Calculations on tetragonal Ag2Ba2LaO8Ta (P4/mmm) with r2SCAN meta-GGA yield a theoretical electronic band gap of 0.0 eV.
With r2SCAN meta-GGA, we obtain for orthorhombic Au2BaMg10 (Fmmm) a spectral width of the hyperbolic regime of 0.00 eV and an average interband dielectric loss factor ε″ over the 800–2500 nm band of 56.